First-principles data

According to r²SCAN, vacancy-assisted iridium migration in tantalum monocarbide [Fm-3m, no. 225] (on Ta's site, paired with a vacancy of Ta) has a Bader charge of Ir in the lowest-energy configuration of 0.55 e, a magnetic moment of Ir in the lowest-energy state of 0 μB, a defect-induced volume change upon relaxation, lowest-energy state of -3.0 Å^3 and a shortest Ir-C distance in the lowest-energy state of 2.19 Å. At the r²SCAN level, vacancy-assisted iridium migration in zirconium disilicide [Cmcm, no. 63] (on Zr's site, paired with a vacancy of Zr, axes c < a < b) shows a q_Bader(Ir) at the transition state of -2.69 e, a μ(Ir) at the transition state of 0 μB, a relaxation volume ΔV_rel at the transition state of 13.2 Å^3, a d_min(Ir-Si) at the TS of 2.29 Å and a d_min(Ir-Zr) at the TS of 2.70 Å. According to r²SCAN, an extra Ir atom in amorphous Ta2O5 (charge +2, mean over cells' lowest sites) (remark: a learned potential made the glass) has a net Bader charge of Ir of 1.05 e and a total spin moment of the cell of 1 μB. At the r²SCAN level, diffusion of interstitial iridium in nickel monosilicide [Pnma, no. 62] (axes b < a < c) shows a Bader charge of Ir in the lowest-energy configuration of -2.06 e, a magnetic moment of Ir in the lowest-energy state of 0 μB, a defect-induced volume change upon relaxation, lowest-energy state of 19.3 Å^3, a shortest Ir-Si distance in the lowest-energy state of 2.33 Å and a shortest Ir-Ni distance in the lowest-energy state of 2.64 Å. At the r2SCAN on r2SCAN+rVV10 geometries level, a surface Ir atom (bonded to 9 Ir, and to C and Co of the adsorbate; 0.1 Å above the adsorbate-free surface's top heavy atom; one of 3 alike) beside intact adsorbed dicobalt hexacarbonyl tert-butylacetylene on uncovered (111) face of iridium (coverage 0.63 per nm²) (remark: partly dissociated, with a bond stretched by over 18%; at best metastable, as a reacted form is lower) shows an initial-state Bader charge of Ir (no core hole) of 0.02 e, a net Bader charge of the core-ionized iridium atom, core-hole charge included of -0.14 e and a max–min spread in initial-state Ir 4f7/2 chemical shifts among like atoms of 0.20 eV. At the r²SCAN level, vacancy-assisted iridium migration in hafnium monocarbide [Fm-3m, no. 225] (on C's site, paired with a vacancy of C) shows a q_Bader(Ir) at the transition state of -1.32 e, a μ(Ir) at the transition state of 0 μB, a relaxation volume ΔV_rel at the transition state of 24.1 Å^3, a d_min(Ir-C) at the TS of 2.02 Å and a d_min(Ir-Hf) at the TS of 2.51 Å. At the r²SCAN level, diffusion of interstitial iridium in niobium monocarbide [Fm-3m, no. 225] shows a Bader charge of Ir in the lowest-energy configuration of -1.17 e, a magnetic moment of Ir in the lowest-energy state of 0 μB, a defect-induced volume change upon relaxation, lowest-energy state of 21.5 Å^3, a shortest Ir-C distance in the lowest-energy state of 2.07 Å and a shortest Ir-Nb distance in the lowest-energy state of 2.45 Å. According to r²SCAN, vacancy-assisted iridium migration in titanium diboride [P6/mmm, no. 191] (on Ti's site, paired with a vacancy of Ti) has a Bader charge of Ir in the lowest-energy configuration of -0.05 e, a magnetic moment of Ir in the lowest-energy state of 0 μB, a defect-induced volume change upon relaxation, lowest-energy state of -1.7 Å^3, a shortest Ir-B distance in the lowest-energy state of 2.33 Å and a shortest Ir-Ti distance in the lowest-energy state of 2.99 Å. At the r²SCAN level, vacancy-assisted iridium migration in rhodium silicide [Pnma, no. 62] (starting from Ir on Si's site and a vacancy of Si, whose lowest pair has Ir moved to Rh's site, axes b < a < c) shows a q_Bader(Ir) at the transition state of -0.77 e, a μ(Ir) at the transition state of 0 μB, a relaxation volume ΔV_rel at the transition state of 3.3 Å^3, a d_min(Ir-Si) at the TS of 2.23 Å and a d_min(Ir-Rh) at the TS of 2.56 Å.